{"formula": "orthorhombic TaW2", "sg": "Cmmm", "xc": "SevenNet-l3i5 (machine-learned potential)", "formation energy from the elements [eV/atom]": -0.13}
{"formula": "rhombohedral GaInSb2", "sg": "R-3m", "xc": "PBEsol+D3", "remark": "doubtful: it includes the strain energy of another functional's geometry", "formation energy from the elements [eV/atom]": 0.01}
{"formula": "ZnAl2Se4", "sg": "R-3m", "xc": "HSE06+D3(BJ)", "remark": "doubtful: it includes the strain energy of another functional's geometry", "formation energy from the elements [eV/atom]": -0.86}
{"formula": "Rb2NaTa3O9", "sg": "P-3m1", "xc": "TM", "remark": "doubtful: it includes the strain energy of another functional's geometry", "formation energy from the elements [eV/atom]": -2.67}
{"formula": "CdBe3Se2Te2", "sg": "R3m", "xc": "MACE-MPA-0 (machine-learned potential)", "formation energy from the elements [eV/atom]": -0.50}
{"formula": "trigonal Cu5MgS5Se", "sg": "P3m1", "xc": "r²SCAN", "formation energy from the elements [eV/atom]": -0.46}
{"formula": "rhombohedral AsSb2Te4", "sg": "R-3m", "xc": "rev-vdW-DF2", "formation energy from the elements [eV/atom]": -0.03}
{"formula": "tetragonal Hg2Pb3S4Se", "sg": "I-4m2", "xc": "HSE", "formation energy from the elements [eV/atom]": -0.27}
{"formula": "Hf6RhIn2", "sg": "P-62m", "xc": "r²SCAN", "formation energy from the elements [eV/atom]": -0.37}
{"formula": "CuAl4Sb4Te", "sg": "Cm", "xc": "PET-OMAD-S (machine-learned potential)", "formation energy from the elements [eV/atom]": -0.08}
{"formula": "orthorhombic Ag3HfNaS4", "sg": "Ima2", "xc": "SCAN", "remark": "doubtful: it includes the strain energy of another functional's geometry", "formation energy from the elements [eV/atom]": -0.80}
{"formula": "rhombohedral HgMg3Se2Te2", "sg": "R3m", "xc": "GGA-PBEsol", "formation energy from the elements [eV/atom]": -0.80}
{"formula": "MnNi6In", "sg": "P4/mmm", "xc": "WC", "remark": "doubtful: it includes the strain energy of another functional's geometry", "formation energy from the elements [eV/atom]": -0.08}
{"formula": "monoclinic ClFH4Na6", "sg": "C2/m", "xc": "HSE", "formation energy from the elements [eV/atom]": -0.90}
{"formula": "hexagonal AgC2Li", "sg": "P-6m2", "xc": "MACE-MPA-0 (machine-learned potential)", "formation energy from the elements [eV/atom]": 0.30}
{"formula": "trigonal S5TeZr3", "sg": "P31m", "xc": "r2SCAN+D3(BJ)", "formation energy from the elements [eV/atom]": -1.72}
{"formula": "monoclinic AgP2S6V", "sg": "P2/c", "xc": "rev-vdW-DF2", "formation energy from the elements [eV/atom]": -0.48}
{"formula": "monoclinic Co2FeGe4", "sg": "C2/m", "xc": "MACE-MPA-0 (machine-learned potential)", "formation energy from the elements [eV/atom]": -0.12}
{"formula": "trigonal SSeZr2", "sg": "P-3m1", "xc": "MACE-MPA-0 (machine-learned potential)", "formation energy from the elements [eV/atom]": -1.42}
{"formula": "hexagonal O2SSbZr4", "sg": "P-6m2", "xc": "r²SCAN", "formation energy from the elements [eV/atom]": -1.78}
{"formula": "orthorhombic Al6CaIr2Sr", "sg": "Amm2", "xc": "DFT-LDA", "remark": "doubtful: it includes the strain energy of another functional's geometry", "formation energy from the elements [eV/atom]": -0.52}
{"formula": "rhombohedral C6Ge3Pb", "sg": "R3m", "xc": "vdW-DF2", "formation energy from the elements [eV/atom]": 0.88}
{"formula": "tetragonal CuNb", "sg": "P4/nmm", "xc": "MS-B86bl", "formation energy from the elements [eV/atom]": 0.15}
{"formula": "rhombohedral Ca4In3Mg", "sg": "R-3m", "xc": "r²SCAN", "formation energy from the elements [eV/atom]": -0.48}